Calculated properties

Within DFT-r2SCAN, V3B2 (space group P4/mbm) is found to have a mean surface energy of the equilibrium shape of 3.73 J/m², a share of the equilibrium shape on its main form of face of 38 %, a flatness of the equilibrium shape of 1.06, an elongation of the equilibrium shape of 1, a sphericity of the equilibrium shape of 0.96 and a formation energy of a 5 nm particle of -0.512 eV per atom.